DFT results

| Compound | Symmetry | Case | Method | Remark | Result |
|---|---|---|---|---|---|
| formation of PtH(CH3)2(PH2) from Pt(CH3)2 and PH3 by gas-phase oxidative addition | - | - | r²SCAN-D4//ωB97X-D3(BJ) | the same calculation in ωB97M-V missed its lab check on transition metals' reaction enthalpies; a species has a lower, rearranged form; strong spin-orbit coupling is left out; a species is a high-lying triplet, not what would really form | enthalpy of reaction at 298 K 25.4 kJ mol⁻¹ |
| nitrogen on the oxygen site near the interface of a-Al2O3 on a-In3GaZn2O8 | - | interface 1, depth 0.1 Å into a-In3GaZn2O8, CN(Al) = 1, CN(Ga) = 1, CN(In) = 1 | TASK | one site in one model; a metastable level in HSE06; includes a wider rearrangement of the stack; not converged with the cell's size; an unsure charge correction; its depth differs with its charge; the same calculation in HSE06 missed its lab check | (+4/-1) charge transition level above the a-In3GaZn2O8 VBM 1.06 eV |
| hydroxylated rutile SnO2(110), with 4.7 terminal OH and 4.7 bridging OH per nm² | - | reaction O-H* + SnMe4 → O-SnMe3* + CH4 (first ligand exchange), 1.29 nm² cell | transition-state theory on HSE06-D3(BJ)//r²SCAN+rVV10 | r2SCAN+rVV10 missed its lab check on barriers; sensitive to the slab's thickness | log k (base 10, s⁻¹) referenced to the adsorbed state, T = 100 °C -2.7; log k (base 10, s⁻¹) referenced to the adsorbed state, T = 200 °C 0.5; log k (base 10, s⁻¹) referenced to the adsorbed state, T = 300 °C 2.6; log k (base 10, s⁻¹) referenced to the adsorbed state, T = 400 °C 4.0 |
| amorphous In-Ga-Zn oxide (In:Ga:Zn = 5:1:3) | - | O atom (bonded to 2 In, 1 Ga and 1 Zn; to 1 In, 1 Ga and 1 Zn without the defect; 3.60 Å from the defect) at an O vacancy holding one H (charge -1; as H on metal; the missing O was bonded to 2 In and 2 Zn; nearest metals Zn at 1.7 Å, Zn at 2.0 Å, In at 2.3 Å, In at 2.4 Å and Ga at 3.5 Å) | LAK on r²SCAN geometries | such values missed their lab check; a learned potential made the glass; it may ionize in a larger cell; metals trap two of the electrons, and in HSE06 such forms are almost never as stable as charge +1; the sign means little, as η is near 1 | electric quadrupole coupling constant C_Q of the O-17 nucleus 3.03 MHz |
| O3* on Ir(211) with C5H5 preadsorbed at 1.6 nm⁻² | - | surface cell area 1.82 nm² | RPBE//rev-vdW-DF2 | the same calculation in rev-vdW-DF2 missed its lab check on clean surfaces; includes a transfer of charge that depends on the cell, and is probably overstated; an adsorbed state may be short-lived; only a state on top of the layer, and a chemisorbed one may have been missed; it may split as it lands | surface binding energy of the adsorbate, E_b (negative if bound) -0.44 eV |
| AlN(0001) with F:Al(top) = 3:4 | - | etch step *AlF + HF(g) → *AlF-F + H (on 1 N) (HF splitting its H-F bond), at a site with one Al that starts bonded to F at 1.67, N at 1.91, N at 1.93 and N at 1.93 Å, 1.00 nm² cell | RPBE//r²SCAN+rVV10 | not checked against measurements; a higher saddle may lie on the way; the polar slab has an unscreened field; the saddle covers only a later part of the step; the saddle covers only part of the step | reverse barrier height 0.78 eV |
| amorphous Ta2O5 with a surface OH density of 4.7 nm⁻² | - | Mo atom (bonded to 2 O and 2 Cl, and to 2 O of the surface) of intact adsorbed MoO2Cl2, adsorbed at a surface density of 0.79 × 10¹⁴ per cm² | PBEsol ΔSCF on r²SCAN+rVV10 geometries | not checked against measurements; one small patch, and a learned potential made the glass; the surface is metastable, as it has a lower form; less sure, as electrons probably drifted into a level that the hole pulls down; less sure for a transition metal in a compound | Mo 3d5/2 binding energy shift with respect to Mo bound to 2 O and 2 Cl atoms in gaseous MoO2Cl2 -2.24 eV |
| beta-Ga2O3 | C2/m | C–H complex (C_{O}–H_{i}), O site with 3 Ga ligands, mean bond length 1.91 Å, net spin moment 0 μB when the charge is +1 and 1 μB when it is 0, metastable geometry at charge +1 | r2SCAN meta-GGA | a lower electronic state was found; one charge is never the lowest (negative U); from an extrapolated curve; such values missed their lab check | E(q = 0, R_eq of q = +1) − E(q = 0, R_eq of q = 0) 3.53 eV |
| [Zr(C3H2O4)(OH)(H2O)4]⁺ in aqueous solution | - | distorted pentagonal bipyramidal, singlet, ligand bound by 2 carboxyl O; ligand, in any protonation state: malonate | B3LYP-D4/C-PCM with no outer waters | - | r(O–H) for the most positive H 0.972 Å; ZPE correction 431.9 kJ mol⁻¹; ligancy of Zr 7 |
| amorphous In-Ga mixed oxide with a molar In-to-Ga ratio of 3:1 | - | 54 In atoms, no defects, quench #6 | LAK on r²SCAN geometries | such values missed their lab check, which had only other elements; a learned potential made the glass | mean absolute C_Q(¹¹⁵In) (all sites) 201 MHz; mean absolute ¹¹⁵In C_Q of the 25 InO5 sites 233 MHz; mean absolute ¹¹⁵In C_Q of the 27 InO6 sites 166 MHz |
| a Ga dangling bond (backed by three N) with added NH2 near the interface of SiO2 on the polar faces of GaN | - | 0.7 Å into the GaN from interface 1, the Ga face, (0001), of GaN against SiO2 | HISS | one site in one model; the site was built around H, so may be tight; a lower structure may be missing; the passivant also bonds to other atoms; its depth differs with its charge; not checked against measurements | ΔE_rxn for passivation against N2 and H2 molecules at a mid-gap E_F of GaN (negative exothermic) -1.39 eV; passivation energy E_pass (NH3 in, 1/2 H2 out, negative = exothermic) at midgap Fermi level of GaN -0.16 eV |
| ferroelectric Pca2_1 ZrO2(001) film sandwiched between Mo(110) electrodes under short-circuit conditions | - | 8 cation planes thick, bcc Mo strained to fit the film, abrupt single-domain model, polarization counted from cubic fluorite, with 1/2 O added for each outermost cation at its top interface | RPBE on r²SCAN+rVV10 geometries | not checked against measurements | up-minus-down polarization difference in n-type SBH, averaged over both electrodes 0.03 eV; energy per unit area for upward polarization relative to downward -0.10 J/m2 |
| CH3OH* → CH3* + OH* on Ru(10-15) precovered with 8.9 O atoms/nm² | - | surface cell area 1.35 nm² | harmonic transition-state theory on rev-vdW-DF2 | this method missed its lab check on clean surfaces' barriers; the layer rearranges into a higher form than its reference, and a lower one may exist; the search may have missed a lower arrangement of the layer | 300 °C reverse rate constant per site at unit coverages, log10(k/s⁻¹) -1.9 |
| wurtzite OZn | - | Li–vacancy complex (Li_{Zn}–V_{Zn}), charge -1, spin 1, about C1 symmetry, nucleus: Zn with 4 O at 1.95 to 1.97 Å, 1.97 Å from the atom with the most spin, the lower in isotropic coupling's size of 2 such | r²SCAN on HSE06 geometries | the isotropic part lacks core polarization | ⁶⁷Zn isotropic hyperfine interaction A_iso -11.9 MHz; axial hyperfine parameter b(⁶⁷Zn) (where A∥ = a + 2b) 1.48 MHz |
| initially bare W(110), after adsorbing 4.7 S per nm² | - | reaction 1/2 S2(g) → S(surface), 0.85 nm² cell | RPBE//r²SCAN+rVV10 | r2SCAN+rVV10 missed its lab check | ΔE_r averaged over coverage from 0 to this value -3.34 eV; mean differential reaction energy over the coverage step from 3.5 per nm² to this coverage -3.01 eV |
| one nickel atom incorporated substitutionally on the titanium sublattice 1.3 Å beneath the C49-TiSi2(021) surface terminated by silicon | - | lattice parameters a < c < b, relaxed Ni sits off-site | RPBE on rescaled rev-vdW-DF2 geometries | the same calculation in rev-vdW-DF2 missed its lab check on pure metals; the real surface would probably be partly covered by its own adatoms | substitution energy relative to bulk Ti and ferromagnetic bulk Ni 1.72 eV; segregation energy ΔE_seg referenced to a like site 4.5 Å beneath the surface (negative values favour this site) -0.62 eV |
| c-Si | - | N–S complex (N_{Si}–S_{Si}), charge state 0, total spin 1/2, approximate point group C3v | PBEsol on HSE06 geometries | the cell is far too small for this state; sensitive to the k-mesh | sum of N atomic spin populations 0.02 electrons; sum of S atomic spin populations 0.03 electrons; sum of Si atomic spin populations 0.95 electrons |
| reaction SiH3Cl* → SiH3* + Cl* on Si-terminated CoSi2(111) precovered with 3.6 CO per nm² | - | surface cell area 1.12 nm² | RPBE//rev-vdW-DF2 | - | transition-state energy relative to the separately adsorbed products 1.29 eV; energy of the activated complex relative to the reactant in the gas phase 1.29 eV; transition-state destabilisation relative to the clean surface, both energies referenced to the gas (positive = less stable) 0.15 eV |
| Hf0.75Zr0.25O2:Ge (Pca2₁, Ge on 3.12% of cation sites) | - | fully relaxed, one Hf23Zr8GeO64 SQS, lowest unconstrained polarization switching pathway found for 32 f.u. | r²SCAN+rVV10 | - | volume per cation at the transition state 33.36 Å^3; calculated band gap (at the transition state) 4.9 eV |
| clean (010) face of orthorhombic NiSi (Pnma, shortest axis b) | - | C atom (bonded to H and 2 C, and to Si of the surface) of intact adsorbed CoCp2, adsorbed at a surface density of 0.89 × 10¹⁴ per cm² | r²SCAN ΔSCF on r²SCAN+rVV10 geometries | its lab check passed, but had no case like this; the thin slab distorts; the surface is metastable, as it has a lower form; partly dissociated, with a bond stretched by over 18%; a bond of the surface opens | C 1s binding energy (referenced to the Fermi level, calibrated to one measured line) 284.30 eV |
| 3C-CSi | F-43m | C–N complex (C_{Si}–N_{C}), 3C polytype, charge 0, spin 1/2, about C3v symmetry, nucleus: C with 3 C at 1.56 Å, part of the defect and with the most spin | PBEsol on HSE06 geometries | - | ¹³C Fermi contact term a 31.0 MHz; ¹³C anisotropic hyperfine parameter b (A∥ = a + 2b) 23.6 MHz; integrated spin magnetization in the atom's Voronoi volume 0.221 electrons |
| diffusion of the interstitial B along the coincidence interface of NiAl(110) with O-terminated α-quartz SiO2(0001) | - | surface cell ratio 15:8, misorientation 30°, ε1 = 2.9% and ε2 = 0.8% in SiO2 | r2SCAN meta-GGA | this method missed its lab check; an idealized interface; a path might leave an antisite behind; some host atoms leave their sites in the lowest form | migration barrier along [001] 1.75 eV; migration barrier along [1-10] 1.79 eV; lowest-direction migration energy relative to bulk 1.49 eV; migration barrier in the easiest direction minus the bulk's, plus the segregation energy -1.96 eV |
| gas-phase oxidative addition Rh(MeCp) + SiHCl3 → RhH(SiCl3)(MeCp) | - | - | PBE0-D3(BJ)//ωB97X-D3(BJ) | the same calculation in ωB97M-V missed its lab check on transition metals' reaction enthalpies; an atom bridges the metal and another atom in the product | enthalpy of reaction at 298 K -226.4 kJ mol⁻¹ |
| cubic SrTiO3 (Pm-3m) with Ce on 12.5% of the Ti sites (2.1×10²¹ cm⁻³) | - | periodic array of neutral dopants, at the undoped r2SCAN lattice, no spin-orbit coupling | HSE06 on r²SCAN geometries | not checked against measurements; forms that distort the whole host were lower | valence-band shift ΔE_v relative to the undoped crystal, aligned at the host cores -0.102 eV; spectral weight P_Km(k) of the valence band edge state 98 %; atom-projected weight of Ce at the valence band edge E_V 0.0 %; dopant-induced CB edge shift (host-core reference) 0.088 eV; CBM spectral weight 67 %; Ce contribution to the conduction band minimum 0.3 % |
| polar orthorhombic (Pca21) Hf0.5Zr0.5O2 with Y on 3.12% of the cation sites and F on 1.56% of the anion sites | - | stress-free, one quasi-random Zr16Hf15YO63F cell, uniform polarization reversal with the polar and spacer layers swapping roles | DFT (PBEsol) | not checked against measurements; another path to the same state is lower | activation barrier for ferroelectric switching 99.3 meV per formula unit |
| polar Pca2₁ phase of HfO2 with 6.25 cat.% Ba and compensating vacancies on 3.12% of O sites | - | Hf30Ba2O62 SQS (one configuration), (001) film strained biaxially by +2%, collective polarization reversal, anions crossing the cation planes, Pbcm-mediated | DFT-LDA | not checked against measurements | activation barrier for ferroelectric switching 135.3 meV per formula unit; energy of the switched state referenced to the as-built state, dopants staying on the same sites 0.0 meV per formula unit; switched charge density along c divided by two (P_s) 63.2 μC cm⁻² |
| In-Ga-Zn oxide (amorphous, 1:4:1 metal atomic ratio) | - | O atom (bonded to 1 In and 3 Ga; 3.34 Å from the defect) at an O vacancy holding one H (charge -1; as H on metal; the missing O was bonded to 1 In and 2 Ga; nearest metals In at 1.8 Å, Ga at 1.8 Å, Ga at 2.4 Å, Ga at 3.2 Å and Ga at 3.3 Å) | r2SCAN meta-GGA | such values missed their lab check; a learned potential made the glass; metals trap two of the electrons, and in HSE06 such forms are almost never as stable as charge +1 | electric quadrupole coupling constant C_Q of the O-17 nucleus 3.01 MHz; electric field gradient asymmetry parameter 0.46 |
| polar Pca2₁ phase of HfO2 with 6.25 cat.% Lu and compensating vacancies on 1.56% of O sites | - | coherently strained (001) film, +2% biaxial, disorder represented by one Hf30Lu2O63 quasirandom cell, single ferroelectric domain, 1-axis long, 3-axis parallel to the fluorite-referenced polarization | r²SCAN+rVV10 | - | clamped-ion piezoelectric stress constant e33 0.54 C/m²; internal-relaxation part of the piezoelectric stress coefficient e33 -2.43 C/m²; C33 (clamped-ion) 425 GPa |
| Ga atom inserted into amorphous Zn2SiO4 | - | mean over the most stable site of each cell | r²SCAN+rVV10 on r²SCAN geometries | not checked against measurements; a learned potential made the glass; a charge between them is left out, as it didn't stay on the guest | transition level ε(+3/+1) measured from the VBM 1.75 eV |
| Zr adatom on free-standing 1H-MoS2 monolayer with a θ = 21.8° 5-7 tilt GB featuring Mo-Mo bonds | - | - | RPBE on r²SCAN+rVV10 geometries | the same calculation in r2SCAN+rVV10 missed its lab check | E_sheet + E_free atom − E_sheet+atom at the most stable site 5.92 eV; ΔE_TS for atom permeation, referenced to the gas-phase atom -3.73 eV; energy of the lowest-energy site referenced to the adatom on the pristine sheet -3.40 eV; ΔE_TS for passing through the sheet (ref. adatom on pristine sheet) -1.20 eV |
| tin diffusion along the CSL heterointerface of Cu(111) and Ru(0001) | - | domain matching at 13:12 surface unit cells, 16.1° twist, Ru carrying strains of -2.7% and -2.7% | RPBE | the same calculation in r2SCAN missed its lab check; an idealized interface | energy barrier for migration along [-101] of the pair formed by Sn on a Cu site and a Cu vacancy 0.83 eV; energy barrier for migration along [1-21] of the pair formed by Sn on a Cu site and a Cu vacancy 0.83 eV |
| (0001) face of beta-Si3N4 bearing 6.0 NH2 and 6.0 NH species per square nanometre | - | C atom (in C5H4F3O2, which has no bond to the surface; bonded to O and 2 C; one of 2 alike) of reacted trifluoroacetylacetone (enol) (split into C5H4F3O2 (with no bond to the surface) and H (on N)), adsorbed at a surface density of 0.67 × 10¹⁴ per cm² | HSE06 ΔSCF on r²SCAN+rVV10 geometries | not checked against measurements; other products may be lower | core-level C 1s binding-energy shift (relative to C bonded to O and 2 C in gaseous Htfac, C-O 1.24 Å, C-C 1.41 to 1.54 Å) -2.85 eV |